Computed values

The (111) surface of NaLi2Bi (Fm-3m) was studied in r²SCAN+rVV10, where its surface energy γ equals 0.52 J m⁻².